First-principles data

the reaction RuCl2(CO)3* + B* → RuCl(CO)3* + BCl* on Ru(0001) precovered with 23.9 B per nm² (1.59 nm² cell) was studied in rev-vdW-DF2 (remark: the barrier may be too high, as the path starts above the reactants' lowest state; the surface itself rearranges; the layer rearranges into a higher form than its reference, and a lower one may exist; the search may have missed a lower arrangement of the layer), where its Ru-Cl separation at the saddle point for the dissociating bond equals 2.69 Å, its d$_{TS}$(Cl-B), forming bond equals 2.41 Å, its ν$_{imag}$ of the transition state (magnitude, slab frozen) equals 146 cm^-1, its net atomic Bader charges summed over the adsorbate in the transition state equals -0.35 e and its ΔZPE‡ (forward) equals -0.03 eV.